Simulation summary

r²SCAN+rVV10 predicts that a single Nb adatom on a pseudomorphic Nb monolayer on Ta(110) (remark: functionals disagree on its spin; the added element's arrangement is assumed) has a nearest Nb neighbor distance in the transition-state geometry of the most favorable hop of 2.47 Å, a Δz from the clean surface's topmost atom, at the saddle point of the hop with the lowest activation energy of 1.87 Å, a net Bader charge at the saddle point of the lowest-energy hopping path of -0.06 e and a magnitude of the Hirshfeld atomic spin population N↑ − N↓ of the adatom at the easiest hop's saddle point of 1.30 μB.
r²SCAN predicts that a Ga atom (bonded to 4 O at 1.83 to 1.91 Å) in a-InGaO (In:Ga = 1:2) (defect-free, quenched sample 2) (remark: such values missed their lab check; a learned potential made the glass) has a ⁷¹Ga quadrupolar coupling constant C_Q of -15.5 MHz and an asymmetry parameter of the nuclear quadrupole interaction of 0.56.
rev-vdW-DF2 predicts that ZrI2 (Pmn21) (remark: not checked against measurements) has a formation energy from the elements (from solid Zr and I₂ gas) of -1.2 eV atom⁻¹.
RPBE//r²SCAN+rVV10 gives the reaction SiH4(g) → SiH3* + H* (dissociative adsorption) at the two atoms of one dimer (bare Si and bare Si) on clean Si(001)-2×1 (2.36 nm² cell) (remark: r2SCAN+rVV10 missed its lab check on barriers) an activation barrier relative to the adsorbed state of 0.28 eV, a ΔE‡ measured from the infinitely separated reactants of 0.29 eV and an activation energy of the reverse reaction of 1.94 eV.